When CdAg2GeTe4 (space group I-42m) (under uniaxial strain of -4.5% in the [100] direction, other dimensions fixed) is calculated with GGA-PBEsol, the calculated E_gap is 0.00 eV.